Computed values

At the PBEsol on HSE06 geometries level, P on Ge's site next to interstitial O in zinc-blende SiGe [F-43m] (an ordered alloy, charge 0, spin 1/2, about Cs symmetry, nucleus: Si with 1 P at 2.31 Å and 3 Ge at 2.39 to 2.41 Å, 2.31 Å from the atom with the most spin) (remark: this charge is never the stable one; probably depends on the cell's size; sensitive to the k-mesh; the isotropic part lacks core polarization) shows an isotropic hyperfine interaction with the ²⁹Si nucleus of -17.8 MHz and an anisotropic ²⁹Si hyperfine constant b (A∥ = a + 2b) of -2.50 MHz.
According to r²SCAN, the CsCl-type NiAl Σ75 (3 $\bar{4}$ 0)/(2 $\bar{1}$1 10) asymmetric grain boundary (52.2°) decorated with O interstitials (site ranked 3 of 141 from the most stable by a learned potential, 0.81 solute atoms per nm²) (remark: not checked against measurements; counted from an added atom in the bulk, though it's lower there on a host's site; may depend on the cell's size) has a segregation energy from an interstitial site in bulk NiAl (negative if bound) of -2.01 eV.
According to r²SCAN with half a core hole, an O atom (neighbours Ga at 1.87 Å (which has 4 O), Ga at 1.93 Å (4 O), Ga at 1.94 Å (5 O); 2.69 Å from the defect) at an O vacancy (charge +2; the missing O was bonded to 1 In, 2 Ga and 1 Zn; nearest metals Zn at 2.2 Å, Ga at 2.3 Å, Ga at 2.3 Å, In at 2.5 Å and Ga at 3.3 Å) in In-Ga-Zn oxide (amorphous, 2:3:1 metal atomic ratio) (1 eV broadening, energy scale calibrated to ZnO's measured peak) (remark: such values missed their lab check; a learned potential made the glass; includes a lasting rearrangement of the glass) has a X-ray absorption onset E$_{onset}$ at the O K edge (0.25 Mb criterion) of 532.71 eV, an E$_{centroid}$ (O K-edge XAS, 528–548 eV) of 539.28 eV, an O K-edge XANES peak energy (peak 1 of 3) of 535.5 eV, a position of the 2nd of 3 oxygen K-edge absorption peaks of 539.0 eV and an O K-edge XAS peak energy E$_{peak}$ (3rd of 3) of 545.8 eV.
According to r²SCAN+rVV10, an F atom (in F5Mo; bonded to Mo, and to W of the surface; one of 2 alike) of reacted MoF6 (split into F5Mo (on O and W) and F (on W)) on O(2×1)/W(110) with threefold-hollow adsorption at θ_O = 0.5 (coverage 0.88 per nm²) (remark: other products may be lower) has a F–Mo bond length of 2.04 angstrom, a F–W bond length to the surface of 2.16 angstrom and a height above the topmost non-hydrogen atom of the adsorbate-free surface of 1.0 angstrom.
At the PBE0-D3(BJ)//ωB97X-D3(BJ) level, the gas-phase dissociation TiH(vinyl)3 → Ti(vinyl)3 + H (remark: not checked against measurements) shows a bond cleavage energy at 0 K of 2.39 eV.
According to HSE06 on r²SCAN geometries, an O atom (bonded to 1 In, 1 Ga and 2 Zn; 3.80 Å from the defect) at interstitial H (charge -1; as a hydroxyl; nearest metals Zn at 2.3 Å, In at 2.4 Å, In at 2.5 Å, In at 3.0 Å and In at 3.2 Å) in In-Ga-Zn oxide (amorphous, 3:1:1 metal atomic ratio) (remark: such values missed their lab check; a learned potential made the glass; it may ionize in a larger cell; metals trap two of the electrons, and in HSE06 such forms are almost never as stable as charge +1) has a ¹⁷O quadrupole coupling C_Q (eQV_zz/h) of -2.48 MHz.
According to r²SCAN, an O atom (bonded to 2 In and 1 Ga; 2.54 Å from the defect) at interstitial H (charge +1; as a hydroxyl; nearest metals In at 2.6 Å, Ga at 2.6 Å, Ga at 2.7 Å, In at 2.9 Å and In at 2.9 Å) in amorphous oxide of In and Ga in the atomic ratio 3:1 (remark: not checked against measurements; a learned potential made the glass; without the cell's charged background, about 0.2 eV higher per unit of positive charge; with the core hole its sign may differ) has a ΔE$_B$(O 1s, initial state) with respect to the pristine-film O average of -0.19 eV and an initial-state chemical shift of the O 1s XPS binding energy from the same atom's defect-free value of 0.30 eV.
At the DD-PBE0 on HSE06 geometries level, the $\mathrm{P_{Si}}$–$\mathrm{B_{Si}}$ pair in Si$_2$N$_2$O (disilicon dinitride oxide) [Cmc2$_1$] (charge +1, spin 1/2, about C1 symmetry, nucleus: N with 3 Si at 1.70 to 1.75 Å, 2.74 Å from the atom with the most spin) (remark: not fully relaxed) shows an a$_{iso}$(¹⁴N) of 4.74 MHz, a nitrogen-14 anisotropic hyperfine parameter (A∥ − a)/2 of 2.18 MHz, a ¹⁴N nuclear quadrupole coupling constant of -2.15 MHz and an atomic spin population (Voronoi partitioning) of 0.037 electrons.
At the r²SCAN level, an O atom (bonded to 1 In and 3 Ga; 2.96 Å from the defect) at interstitial H (charge -1; as H on metal; nearest metals In at 1.7 Å, Ga at 1.8 Å, Ga at 2.5 Å, Zn at 3.1 Å and Ga at 3.4 Å) in amorphous In-Ga-Zn oxide (In:Ga:Zn = 1:2:1) (remark: not checked against measurements; a learned potential made the glass; usually not the lowest form at this charge; includes a lasting rearrangement of the glass; without the cell's charged background, about 0.2 eV higher per unit of positive charge; with the core hole its sign may differ) shows a ΔE$_B$(O 1s, initial state) with respect to the pristine-film O average of 0.47 eV and an initial-state chemical shift of the O 1s XPS binding energy from the same atom's defect-free value of 0.32 eV.
According to r²SCAN, a Ga atom (bonded to 4 O; to 5 O without the defect; 2.17 Å from the defect) at an O vacancy (charge 0; the missing O was bonded to 2 In, 1 Ga and 1 Zn; nearest metals Ga at 2.2 Å, Zn at 2.2 Å, In at 2.3 Å, In at 2.6 Å and In at 3.0 Å) in amorphous In-Ga-Zn oxide (In:Ga:Zn = 2:1:1) (remark: not checked against measurements; a learned potential made the glass; includes a lasting rearrangement of the glass; with the core hole its sign may differ) has a ΔE$_B$(Ga 1s, initial state) with respect to the pristine-film Ga average of 0.38 eV and an initial-state chemical shift of the Ga 1s XPS binding energy from the same atom's defect-free value of 0.35 eV.
According to r²SCAN+rVV10, the reaction Si-O + CH3OH → Si-OCH3 + H-O of one molecule with one Si-O bond in glassy phosphosilicate network of composition Si$_{32}$P$_4$O$_{74}$ with 0.125 P atoms per Si (at one 1.62 Å bond picked as typical, with the attacked Si bonded to 4 O, and the leaving O to 2 Si at an angle of 131° to the bond, before the molecule comes) (remark: the glass is a bond-switching model) has a net charge on the attacked Si by Bader partitioning of 3.26 e and an AIM charge on the departing oxygen atom of -1.62 e.
According to r²SCAN, an O atom (bonded to 3 Zn; 2.98 Å from the defect) at an O vacancy holding one H (charge -1; as H on metal; the missing O was bonded to 5 Zn; nearest metals Zn at 2.0 Å, Zn at 2.0 Å, Zn at 2.2 Å, Zn at 2.4 Å and Zn at 2.5 Å) in amorphous Ga-Zn oxide (Ga:Zn = 1:5) (remark: not checked against measurements; a learned potential made the glass; it may ionize in a larger cell; metals trap two of the electrons, and in HSE06 such forms are almost never as stable as charge +1; without the cell's charged background, about 0.2 eV higher per unit of positive charge; with the core hole its sign may differ) has a ΔE$_B$(O 1s, initial state) with respect to the pristine-film O average of -0.55 eV and an initial-state chemical shift of the O 1s XPS binding energy from the same atom's defect-free value of -0.10 eV.
At the CCSD(T) with measured sublimation enthalpies level, the reaction Pt(acac)2(g) + 6 O2(g) → Pt(s) + 6 CO2(g) + 4 CO(g) + 7 H2(g) (acac: acetylacetonate) shows a Δ$_r$H(298 K) of -22.73 eV.
According to HSE06 on r²SCAN geometries, an O atom (neighbours Zn at 1.90 Å (which has 4 O), Zn at 2.01 Å (4 O), Zn at 2.02 Å (4 O), In at 2.08 Å (5 O); 2.39 Å from the defect) at an O vacancy (charge +2; the missing O was bonded to 2 In and 2 Zn; nearest metals Zn at 2.1 Å, Zn at 2.5 Å, In at 2.5 Å, Zn at 2.9 Å and In at 2.9 Å) in amorphous oxide of In and Zn in the atomic ratio 1:3 (remark: such values missed their lab check; a learned potential made the glass; includes a lasting rearrangement of the glass) has a ¹⁷O quadrupole coupling C_Q (eQV_zz/h) of -2.32 MHz and a η$_Q$ of 0.20.
According to r²SCAN, Zr solute at the Ru(0001)∥bcc-Ta(110) CSL interface (substituting on the most open Ru site, one solute atom per 0.76 nm², matched at 6:5 surface cells, rotated by 19.5°, Ta strained by 0.2% and -1.8%) (remark: not checked against measurements; an idealized interface, with no sites tried inside the Ta) has a dopant or impurity segregation energy, bulk Ru substitutional site as zero (negative if trapped) of 0.10 eV.
At the HSE06 level, Ga on Si's site next to interstitial Cu in α-quartz SiO2 [P3221] (in its lowest form at each charge) (remark: the supercell may bias an open shell's anisotropy; not checked against measurements) shows a sensitivity of the defect formation energy to biaxial tensile strain in the (001) plane, charge state +1, electron chemical potential at the VBM of -85 meV/%, a strain derivative of the defect formation energy for uniaxial stress along [100] (tensile strain positive), charge state +1, E$_F$ at the VBM, minimum over defect orientations of -83 meV/% and a formation energy change per unit tensile strain under [100] uniaxial stress, highest value over orientations, q = +1, E$_F$ at the valence band maximum of -17 meV/%.